Computed values

We ran r2SCAN on monoclinic ordered Cs2Cd0.5Zn0.5Ge (C2/m) and found that its formation energy is -0.20 eV atom⁻¹.